First-principles data

Formula & Case & Theory & Remark & ΔE_vac vs. the unmodified surface (referenced to the potential deep in the slab) [eV] \\
\hline
initially bare α-Al2O3(1-102), after replacing 1.6 O per nm² by S & cell area 1.22 nm² & HSE06//r2SCAN+rVV10 & - & 0.75 \\
H-terminated Ge(110) (one H per top Ge atom) with 8.8 H per nm² additionally adsorbed & cell area 1.36 nm² & RPBE//r2SCAN+rVV10 & a rebuilt layer, which a real surface needn't reach; r2SCAN+rVV10 missed its lab check on level shifts & 0.08 \\
GeO₂(110) (rutile, initially clean) + 2.8 HBr(ads) per nm² & cell area 1.07 nm² & r2SCAN+rVV10 & sensitive to the slab's thickness & -0.29 \\